Computed values

[PBEsol on r2SCAN+rVV10 geometries] a free-standing (001) film of 10 cation layers cut from rutile (P42/mnm) TiO2, 2×2 cell, with 4 HCl taken up on each face per 84 Å² cell (remark: not checked against measurements; sensitive to the arrangement of H): absolute difference in E_vac between the top and bottom surfaces = 0.02 eV
[r2SCAN meta-GGA] amorphous In-Zn oxide (In:Zn = 1:3), O atom (bonded to 1 In and 3 Zn; 3.89 Å from the defect) at an O vacancy holding one H (charge -1; as H on metal; the missing O was bonded to 1 In and 3 Zn; nearest metals Zn at 1.5 Å, Zn at 1.8 Å, In at 2.0 Å, Zn at 2.5 Å and Zn at 3.1 Å) (remark: not checked against measurements; a learned potential made the glass; it may ionize in a larger cell; metals trap two of the electrons, and in HSE06 such forms are almost never as stable as charge +1; without the cell's charged background, about 0.2 eV higher per unit of positive charge; with the core hole its sign may differ): initial-state O 1s core-level binding energy shift relative to the O average in the defect-free film = 0.06 eV, defect-induced initial-state shift in the O 1s binding energy of the same atom = -0.08 eV
[r2SCAN meta-GGA] Ga2O3 in the amorphous phase, O atom (bonded to 3 Ga at 1.87 to 1.97 Å) (the highest in coupling of 3 such), quenched sample no. 2, free of defects (remark: such values missed their lab check; a learned potential made the glass): ¹⁷O QCC (C_Q) = 6.02 MHz, η_Q = 0.53
[optB88-vdW//rev-vdW-DF2] reaction MoO2I2(g) + 3/2 N2H4(g) → Mo(s) + 3/2 N2(g) + 2 H2O(g) + 2 HI(g) (remark: this method missed its lab check, putting depositions too far uphill): electronic reaction energy ΔE_r = 0.41 eV, Δ_rG at 200 °C, p_i = 1 bar for every gas = -1.94 eV, Δ_rG at 300 °C, p_i = 1 bar for every gas = -2.34 eV, Δ_rG at 400 °C, p_i = 1 bar for every gas = -2.74 eV
[rev-vdW-DF2] reaction of adsorbed Cp with adsorbed atomic O to form adsorbed cyclo[CCHCHCHCH] and adsorbed OH on Ru(10-15) (remark: this method missed its lab check): E_TS − E_IS, with the reactants adsorbed separately as the initial state = 1.48 eV
[ωB97M-V//ωB97X-D3(BJ)] gas-phase reaction Ru(dmpd)2 + Si(OH)4 → Ru(OSi(OH)3)(dmpd) + Hdmpd, second reactant: a molecular model of a silanol, in a model with no Si-H; surface modeled: silica; Hdmpd: 2,4-dimethyl-1,3-pentadiene, dmpd: 2,4-dimethylpentadienyl: κ_Eck at 100 °C for the highest-lying TS = 1, κ_Eck at 200 °C for the highest-lying TS = 1, κ_Eck at 300 °C for the highest-lying TS = 1, κ_Eck at 400 °C for the highest-lying TS = 1
[non-spin-polarized r2SCAN+rVV10//rev-vdW-DF2 in VASP] HCHO(ads) → CH2(ads) + O(ads) on RuAl(100) (remark: the same calculation in rev-vdW-DF2 missed its lab check; these minima needn't be the lowest): E_a,fwd (from the adjacent pre-TS minimum) = 0.858 eV, reverse barrier from the local minimum just after the transition state = 1.402 eV
[B2GP-PLYP-D3(BJ)//ωB97X-D3(BJ)] gas-phase dissociative electron attachment e⁻ + RuCpEt(CO) → RuEt(CO) + Cp⁻ (remark: not checked against measurements): 0 K thermochemical threshold energy = 2.58 eV
[rev-vdW-DF2] CH3CHCHC on the (111) surface of iridium (remark: this method missed its lab check): formation energy with CH4(g) and H2(g) as reference states = 2.77 eV
[scalar-relativistic CCSD(T)] pair of neutral Fe and I atoms in vacuum, lowest electronic state found, head-on collision, vs. center-of-mass energy (remark: not checked against measurements; less sure, as one determinant describes the pair poorly): apsis of the collision at 100 eV = 1.114 Å
[r2SCAN+rVV10//rev-vdW-DF2] step Si2H6* + Br* → SiH3SiH2* + HBr* on the Si-terminated (111) facet of the C54 phase of TiSi2 (remark: not checked against measurements): surface reaction energy ΔE, each adsorbate in its own cell = 0.91 eV
[rev-vdW-DF2] Si(100)-(2×1), with one OH and one H on each dimer, and every OH on the same side of the row, band of the Si-H stretch of SiH bonded to three Si (2 modes per cell) at the reacting site after the step O-H* + MoO2Cl2 → O-MoO2Cl* + HCl, 1.2 nm² cell (remark: the product may have lower forms): intensity-weighted band centre (harmonic) = 2102 cm-1